We ran GGA-PBEsol on the (110) surface of LaIrP in I41md (5.8 Å film) and found that its vacuum work function is 3.3 eV.

We ran DFT-LDA on beta-AlGaO3 in C2/m and found that its enthalpy of formation is -2.7 eV per atom.

We ran HSEsol on ThSiO4 (thorium orthosilicate) in I41/amd and found that its calculated direct band gap is 6.914 eV.

We ran GGA-PBE on a neutral Cu interstitial in NaLiTaNbO6 in C2 (30-atom cell) and found that its calculated largest energy gap near the Fermi level is 2.060 eV and its calculated energy separation between the highest filled and lowest empty states is 0.000 eV.

We ran GGA-PBE on the point defect Sr_Ba in BaCuZnAs2 in I-4m2 (sublattice concentration 1/5) and found that its ΔE_sub is 0.2 eV.

We ran GGA-PBEsol on a (001) film of Mo (about 11 Å thick) and found that its vacuum work function is 4.0 eV.

When an isolated sheet of Sc2SeTeS is calculated with GGA-PBE, the calculated band gap is 0.6 eV.

When a sheet of scacchite (MnCl2) in R-3m (3 layers) is calculated with HSE (remark: not the ground state), the electron affinity (EA) is 3.2 eV.

When a (110) slab of Nb (niobium metal) (~9 Å thick) is calculated with GGA-PBE, the a is 3.303 Å, the lattice constant b is 4.671 Å, the mean nearest-neighbour (NN) spacing is 2.770 Å and the separation of the outermost nuclei along the surface normal is 6.817 Å.

Measurements on CsBr (Pm-3m) find a static permittivity of 6.6. When B2 caesium bromide is calculated with GGA-PBEsol, the total (electronic + ionic) dielectric constant is 8.

When the β-carborundum (110) surface (slab thickness 4.6 Å, H-passivated) is calculated with DFT-LDA, the ionization potential is 5.4 eV.

We ran r²SCAN+rVV10 on the point defect S_Sb in MgAgSb (magnesium silver antimonide) in I-4m2 ((001)-oriented, in-plane biaxial strain of +1.2%, 1 of 8 sites doped) and found that its density of electronic states g(E) within roughly 0.4 eV on either side of the Fermi level is 0.145 states/eV per atom.